First-principles data

- NbIr3, (111) film, about 9 Å thick, with Co for the outermost Ir: PBE vacuum work function 4.51 eV
- monoclinic PdPt2Co3O6 [C2/m], (010) surface plane, 12.7 Å film: LDA net spin moment 0.10 μB/atom
- Sc2O3 [R-3c], (0001) surface, 7.1 Å film: LDA ionization energy 8.67 eV
- wolframite-type scandium orthotantalate, Zr_Sc center, 1 in 4: PBEsol (remark: doubtful: the moment doesn't fit the electron count, so bands are partly filled on this k-mesh) net spin magnetic moment per cell 0.827 μB, largest on-site spin moment 0.071 μB
- trigonal NbReS3Te [P3m1], P_Te center, 1 in 4: rev-vdW-DF2 (remark: doubtful: the average over energy may be far from the value at the Fermi level itself, and can even change the other way) mean density of states in a window of roughly ±0.4 eV centred on EF 0.537 states/eV per atom
- trigonal Cd3Be3S5Se [P3m1], V_Be^{×} center (site 3 of 3), 36-atom cell: HSE06 calculated largest energy gap near the Fermi level 2.077 eV, calculated gap between the highest occupied and lowest unoccupied levels 0.000 eV, largest on-site spin moment 0.443 μB
- rhombohedral HfSiC2 [R3m], (11-20) surface plane, 6.6 Å film: PBE surface formation energy 1.50 J m⁻²
- trigonal NbWS3Se [P3m1], W_i^{×} center, under +2% of biaxial strain in the (0001) plane, 24-atom cell, from the pure elements: LDA (remark: doubtful: it includes the strain energy of another functional's geometry) E_f 0.02 eV
- monoclinic LaYTa2O8 [C2], Cu_i^{×} center, 24-atom cell: r2SCAN greatest distance moved by any host atom 0.202 angstrom
- hexagonal MoRuN2 [P63/mmc], (11-20) surface plane, 4.3 Å film: optB88-vdW (remark: doubtful: it includes the strain energy of another functional's geometry) surface formation energy 2.25 J m⁻²
- tetragonal Zr2Ni [I4/mcm], (101) surface plane, 6.0 Å film: PBEsol mean density of states in a window of roughly ±0.2 eV centred on EF 1.204 states/eV per atom
- Ag2CdHgAs2S6 [P1]: r2SCAN hole effective mass mh* harmonically averaged over directions 1.073 m_0, ΔH_mix relative to AgHgAsS3 (Cc) and AgCdAsS3 (Cc) 0.640 meV per atom